We ran r2SCAN on Ag3Au4Sn (I4/mmm, #139) and found that its bare Drude plasma energy is 6.98 eV, its lowest principal unscreened plasma frequency is 5.96 eV, its negative of the ratio of the real to the imaginary part of the permittivity at 633 nm is 1.3, its fraction of incident sunlight absorbed by an opaque specimen is 22 %, its visible light transmission (VLT) through a 10 nm film is 32 % and its hyperbolic window width is 0.00 eV. When KN3O4 (P21/c) is calculated with r2SCAN, the elastic tensor component C44 is 6.6 GPa, the elastic tensor component C55 is 6.5 GPa, the elastic tensor component C66 is 13.9 GPa, the elastic tensor component C15 is 2.9 GPa, the elastic tensor component C25 is -1.6 GPa and the elastic tensor component C35 is 2.9 GPa.